| compound | space group | system | theory | result |
|---|---|---|---|---|
| 1T-HfSe<sub>2</sub> | #164 | ε<sub>biax</sub> = -3% in the (0001) plane | MACE-MPA-0+D3(BJ) (machine-learned potential) | strain energy per atom 18.07 meV per atom; mean biaxial stress (tension positive) -4.286 GPa |
| Na<sub>2</sub>VCS | #187 | - | DFT (PBEsol) | density of states N(E) averaged over approximately E<sub>F</sub> ± 0.2 eV 0.603 states/eV per atom; spin polarisation in the vicinity of the Fermi level 27.96 %; maximum local spin moment 0.834 Bohr magnetons |
| Sn<sub>2</sub>CS<sub>2</sub> | #139 | - | r2SCAN+D3(BJ) | formation energy per atom 0.48 eV atom⁻¹ |
| ScGa<sub>3</sub>Al<sub>2</sub>N<sub>6</sub> | #156 | - | HSE06 hybrid DFT | calculated minimum direct energy gap 3.917 eV |
| Mo<sub>2</sub>PtAg | #25 | under uniaxial strain of +2% in the [001] direction | DFT-LDA | density of states N(E) averaged over approximately E<sub>F</sub> ± 0.2 eV 0.583 states/eV per atom; average Fermi velocity 3.858 10⁵ m/s; strain energy per atom 5.998 meV per atom; stress along the uniaxial loading direction (positive for tension) 6.191 GPa |
| Hg<sub>3</sub>S<sub>2</sub>Te | #119 | - | PET-OMAD-S (machine-learned potential) | second-order elastic constant C<sub>44</sub> 13.92 GPa; Voigt-Reuss-Hill Poisson ratio ν<sub>VRH</sub> 0.398; polycrystalline longitudinal sound velocity 2.900 km s⁻¹; aggregate shear-wave velocity V<sub>S</sub> 1.194 km s⁻¹; Debye temperature from elastic constants 132.1 K |
| PbSiGe<sub>2</sub> | #156 | - | DFT (PBE) | D<sub>calc</sub> 5.797 g/cm3; average nearest-neighbor distance ⟨d<sub>NN</sub>⟩ 2.535 Å; unit-cell edge length a 4.225 Å; length of lattice vector c 21.15 Å; ⟨d<sub>NN</sub>⟩ (Pb site, 4-fold coordination) 2.707 Å |
| In<sub>5</sub>NP<sub>3</sub>As | #8 | - | DFT (PBE) | unit-cell edge length a 21.52 Å; lattice parameter b 4.108 Å; length of lattice vector c 5.773 Å; D<sub>calc</sub> 5.106 g/cm3; average nearest-neighbor distance ⟨d<sub>NN</sub>⟩ 2.439 Å; lattice angle β of the conventional cell 105.6 deg |
| BaCrSb<sub>2</sub> | #139 | under uniaxial strain of -1.5% in the [001] direction | DFT (PBE) | calculated band gap 0.00 eV |
| CaIn<sub>2</sub>Si<sub>2</sub> | #99 | ε<sub>biax</sub> = +1% in the (001) plane | DFT (PBEsol) | strain perpendicular to the (001) plane -0.627 % |
| NaBiTiSnO<sub>6</sub> | #146 | - | HSE06 hybrid DFT | calculated minimum direct energy gap 3.806 eV |
| InScN2 | P3m1 | +2% biaxial strain in the (0001) plane, other dimensions held | PBE0 | calculated band gap 3.02 eV |